Computed values

When a film with its surfaces parallel to the (010) planes of F<sub>4</sub>MgPd (about 13 Å thick ({110} on the underlying tetragonal axes), with Cl for the outermost F) is calculated with SG4, the work function is 6.98 eV. When a Ge<sub>As</sub> center (next to 2 As and 8 V) in As<sub>3</sub>V<sub>5</sub> (space group C2/c, monoclinic) (1 in 12) is calculated with DFT-r2SCAN, the substitution energy is -0.22 eV. When Ag<sub>3</sub>RbTe<sub>2</sub> (space group C2/m, monoclinic) is calculated with DFT-HSE06, the computed band gap is 0.92 eV. When an As<sub>Ge</sub> center in GeNi<sub>5</sub>Sn (space group P4/mmm, tetragonal) (1 in 4) is calculated with optB88-vdW (remark: doubtful: the average over energy may be far from the value at the Fermi level itself, and can even change the other way), the density of states within about 0.4 eV of the Fermi level is 0.425 states/eV per atom. When a Ge<sub>Si</sub><sup>0</sup> center in Ag<sub>2</sub>CaGeSi (space group I4mm, tetragonal) (25-atom cell, from the pure elements) is calculated with r2SCAN+SOC, the formation energy is -0.05 eV. When a free-standing 2D crystal of Mo<sub>2</sub>NbS<sub>2</sub>Se<sub>4</sub> (space group Cm, monoclinic) (1 layer) is calculated with MACE-MPA-0 (machine-learned potential) (remark: doubtful: it includes the strain energy of another functional's geometry), the formation energy is -0.79 eV per atom. We ran DFT-PBEsol on the (110) surface of AcHO (space group F-43m, cubic) (8.3 Å film) and found that its surface energy is 0.74 J/m². When CrMo<sub>8</sub> (space group I4/mmm, tetragonal) is calculated with DFT-r2SCAN, the volume is 15.2 Å³ per atom. We ran MACE-MPA-0 (machine-learned potential) on BiNaRb<sub>2</sub> (space group Cmcm, orthorhombic) and found that its volume is 45.7 Å³ per atom. When a Mg<sub>Ag</sub> center in AgIn<sub>2</sub>Nb (space group P4/mmm, tetragonal) (1 in 8) is calculated with SevenNet-l3i5 (machine-learned potential), the substitution energy is -0.41 eV. We ran DFT-HSE06 on a v<sub>V</sub><sup>0</sup> center (next to 8 V) in Mo<sub>2</sub>NbV<sub>5</sub> (space group I4/mmm, tetragonal) (32-atom cell, from the pure elements) (remark: doubtful: it includes the strain energy of another functional's geometry) and found that its formation energy is 3.03 eV. When the (100) surface of La<sub>4</sub>Pt<sub>4</sub>Sr (space group I4/m, tetragonal) (19.1 Å film) is calculated with SevenNet-l3i5 (machine-learned potential), the surface energy is 0.43 J/m². We ran DFT-r2SCAN on C<sub>7</sub>Cr<sub>3</sub>Ta<sub>4</sub> (space group R3, rhombohedral) and found that its density of states within about 0.4 eV of the Fermi level is 0.262 states/eV per atom, its spin polarisation near the Fermi level is 11.99 % and its largest spin moment on one atom is 2.363 μB. When Mg3Pb4Se7 (space group C2/m) is calculated with DFT-r2SCAN, the lattice constant a is 18.08 Å, the lattice constant b is 4.173 Å and the lattice constant c is 10.43 Å. When an Al<sub>B</sub><sup>0</sup> center in AlAs<sub>4</sub>BGa<sub>2</sub> (space group Cm, monoclinic) (48-atom cell, from the pure elements) is calculated with MACE-MPA-0 (machine-learned potential), the formation energy is -2.03 eV. When the (001) surface of NiRh<sub>8</sub> (space group I4/mmm, tetragonal) (7.5 Å film) is calculated with DFT-PBEsol, the surface energy is 2.80 J/m².